First-principles data

Compound  Symmetry  Case  Theory  Remark  Result
zinc-blende cadmium(II) telluride  -  -3% equibiaxial strain in (001), other strain components zero  DFT-PBEsol  -  average nearest-neighbor distance ⟨d_NN⟩ 2.756 angstrom; shortest Cd–neighbor distance in the first coordination shell 2.756 angstrom; maximum first-shell bond length around cadmium 2.756 angstrom
1T'-TaTe2  C2/m  -4.5% uniaxial strain along [100], other dimensions held  PBE+D3(BJ)  -  average nearest-neighbor distance ⟨d_NN⟩ 2.723 angstrom; shortest Ta–neighbor distance in the first coordination shell 2.662 angstrom; maximum first-shell bond length around tantalum 2.880 angstrom
HfTiN2  P4/mmm  +3% shear strain between [110] and [001]  DFT-PBE  -  average nearest-neighbor distance ⟨d_NN⟩ 2.133 angstrom; shortest N–neighbor distance in the first coordination shell 2.040 angstrom; maximum first-shell bond length around nitrogen 2.342 angstrom
Ta3Mo3N4  P4mm  +6.75% shear strain between [001] and [110]  DFT-PBEsol  -  average nearest-neighbor distance ⟨d_NN⟩ 2.146 angstrom; shortest Mo–neighbor distance in the first coordination shell 2.118 angstrom; maximum first-shell bond length around molybdenum 2.226 angstrom
tantalum mononitride  P6_3/mmc  in the ZrN lattice  DFT-PBEsol  -  average nearest-neighbor distance ⟨d_NN⟩ 2.273 angstrom; ⟨d_NN⟩ (Ta site, 6-fold coordination) 2.273 angstrom
Ga2AlN3  Cm  +1.5% equibiaxial strain in (001), other strain components zero  DFT-PBE  -  average nearest-neighbor distance ⟨d_NN⟩ 1.946 angstrom; shortest Al–neighbor distance in the first coordination shell 1.910 angstrom; maximum first-shell bond length around aluminum 1.945 angstrom
hcp titanium  -  +2.25% [0001] uniaxial strain, lateral dimensions fixed  DFT-PBEsol  -  average nearest-neighbor distance ⟨d_NN⟩ 2.882 angstrom; shortest Ti–neighbor distance in the first coordination shell 2.882 angstrom; maximum first-shell bond length around titanium 2.901 angstrom
iron sesquioxide  R-3c  +1.5% equibiaxial strain in (10-10), other strain components zero  DFT-PBEsol  -  average nearest-neighbor distance ⟨d_NN⟩ 1.888 angstrom; shortest O–neighbor distance in the first coordination shell 1.884 angstrom; maximum first-shell bond length around oxygen 1.962 angstrom
germanium(II) sulfide  -  nanosheet  DFT-PBE  -  average nearest-neighbor distance ⟨d_NN⟩ 2.424 angstrom; separation of the outermost nuclei along the surface normal 2.565 angstrom; a 3.652 angstrom; lattice parameter b 4.475 angstrom; ⟨d_NN⟩ (S site, 3-fold coordination) 2.453 angstrom
vanadium(IV) selenide  -  nanosheet  DFT-PBEsol  -  average nearest-neighbor distance ⟨d_NN⟩ 2.476 angstrom; separation of the outermost nuclei along the surface normal 3.193 angstrom; a 3.277 angstrom; ⟨d_NN⟩ (V site, 6-fold coordination) 2.476 angstrom
CoAuCuIn  F-43m  -3.6% equibiaxial strain in (110), other strain components zero  DFT (LDA)  -  average nearest-neighbor distance ⟨d_NN⟩ 2.529 angstrom; shortest In–neighbor distance in the first coordination shell 2.527 angstrom; maximum first-shell bond length around indium 2.600 angstrom
ZrSSe  -  nanosheet  DFT-r2SCAN  -  average nearest-neighbor distance ⟨d_NN⟩ 2.595 angstrom; separation of the outermost nuclei along the surface normal 3.361 angstrom; a 7.285 angstrom; lattice parameter b 12.62 angstrom; ⟨d_NN⟩ (Zr site, 6-fold coordination) 2.655 angstrom
In2GaSe3  Immm  in the In2GaTe3 lattice  DFT-r2SCAN  -  average nearest-neighbor distance ⟨d_NN⟩ 2.942 angstrom; ⟨d_NN⟩ (Se site, 6-fold coordination) 3.068 angstrom
MnFeCoNi  P2/m  -2.25% biaxial strain in the (001) plane, other dimensions held  DFT-PBE  -  average nearest-neighbor distance ⟨d_NN⟩ 2.417 angstrom; shortest Mn–neighbor distance in the first coordination shell 2.417 angstrom; maximum first-shell bond length around manganese 2.489 angstrom
chromium diselenide  -  nanosheet  DFT-PBEsol  not the ground state  average nearest-neighbor distance ⟨d_NN⟩ 2.455 angstrom; separation of the outermost nuclei along the surface normal 2.979 angstrom; a 3.381 angstrom; ⟨d_NN⟩ (Cr site, 6-fold coordination) 2.455 angstrom
ordered Sn1.5Ge0.5C  P6_3mc  -2.25% equibiaxial strain in (0001), other strain components zero  DFT-r2SCAN  -  average nearest-neighbor distance ⟨d_NN⟩ 2.249 angstrom; shortest Sn–neighbor distance in the first coordination shell 2.185 angstrom; maximum first-shell bond length around tin 2.238 angstrom
Re3S4Se2  -  nanosheet  DFT-PBEsol  -  average nearest-neighbor distance ⟨d_NN⟩ 2.395 angstrom; separation of the outermost nuclei along the surface normal 3.479 angstrom; a 3.096 angstrom; lattice parameter b 16.87 angstrom; ⟨d_NN⟩ (Re site, 6-fold coordination) 2.435 angstrom
cinnabar mercuric telluride  -  in the CdTe lattice  DFT-PBEsol  -  average nearest-neighbor distance ⟨d_NN⟩ 2.745 angstrom; ⟨d_NN⟩ (Hg site, 4-fold coordination) 2.930 angstrom
MoFeAl6  C2/m  +2.4% equibiaxial strain in (100), other strain components zero  DFT-PBEsol  -  average nearest-neighbor distance ⟨d_NN⟩ 2.696 angstrom; shortest Mo–neighbor distance in the first coordination shell 2.749 angstrom; maximum first-shell bond length around molybdenum 2.866 angstrom
InGaN2  P3m1  +3% shear strain between [11-20] and [1-100]  DFT-PBE  -  average nearest-neighbor distance ⟨d_NN⟩ 2.026 angstrom; shortest N–neighbor distance in the first coordination shell 1.947 angstrom; maximum first-shell bond length around nitrogen 2.200 angstrom
MnCo3  Pm-3m  on the lattice of TiCo3  DFT-PBE  -  average nearest-neighbor distance ⟨d_NN⟩ 2.547 angstrom; ⟨d_NN⟩ (Mn site, 12-fold coordination) 2.547 angstrom
ordered Zr0.5Ti0.5S2  P-3m1  +2.4% equibiaxial strain in (0001), other strain components zero  PBE+D3(BJ)  -  average nearest-neighbor distance ⟨d_NN⟩ 2.507 angstrom; shortest S–neighbor distance in the first coordination shell 2.465 angstrom; maximum first-shell bond length around sulfur 2.550 angstrom
CdPb3O4  P4mm  in the CdSn3O4 lattice  PBE+D3(BJ)  -  average nearest-neighbor distance ⟨d_NN⟩ 2.255 angstrom; ⟨d_NN⟩ (Pb site, 4-fold coordination) 2.305 angstrom
HfZrO4  P21  -3.6% biaxial strain in the (001) plane, other dimensions held  DFT-PBEsol  -  average nearest-neighbor distance ⟨d_NN⟩ 2.026 angstrom; shortest O–neighbor distance in the first coordination shell 1.995 angstrom; maximum first-shell bond length around oxygen 2.194 angstrom